{"compound": "cubic O3Y2", "system": "Si_Y–v_Y pair, charge -1, spin 1/2, on the Y site with 6 O at a mean 2.28 Å and the Y site with 6 O at a mean 2.28 Å, about C1 symmetry, nucleus: Y with 6 O at 2.24 to 2.35 Å, 5.32 Å from the atom with the most spin", "method": "PBEsol on HSE06 geometries", "remark": "this charge is never the stable one; the isotropic part lacks core polarization", "isotropic ⁸⁹Y hyperfine coupling a [MHz]": -0.56, "axial ⁸⁹Y hyperfine coupling b (A∥ = a + 2b) [MHz]": -0.37}